When LuHfPt<sub>2</sub>Sn<sub>2</sub> in I-42d is calculated with r²SCAN, the average volume per atom is 22.2 Å3/atom.
When the (100) surface of Sc2SnO4 in Pnma is calculated with r²SCAN, the surface energy is 0.41 J m⁻².